compound; space group; system; theory; remark; lowest zone-center optical phonon frequency (negative if imaginary) [cm^-1]
Mg2GeZn2O5; R3m; -; r2SCAN; -; -69.30
Na2SnZrS4; P2/m; -; PET-OMAD-S (machine-learned potential); -; 70.35
RbCaSbI6; P312; -; r2SCAN; -; 16.76
Fe2Co; P-3m1; +3% biaxial strain in the (0001) plane, other dimensions held; EAM (force field); -; 130.8
KInO2; R-3m; -; SevenNet-l3i5 (machine-learned potential); -; 101.9
anti-CdCl2-type Y2C; -; -; rev-vdW-DF2; -; 128.7
Ag2Rh3Zn; P4/mmm; -; PBEsol; -; 73.75
CuZn2Al; Pmmn; -; PET-OMAD-S (machine-learned potential); doubtful: it relaxed to a cell whose proportions differ from the given one's by over 8%; 76.27